Computed values

Within r2SCAN+U, H6MnO6Ra2 (P2_1/c, No. 14) is found to have a net magnetic moment μ of 0.00 μ_B/atom.
Within r2SCAN+rVV10, Rb2NiPt2S4 (Fmmm) is found to have a computed bandgap energy of 0.98 eV.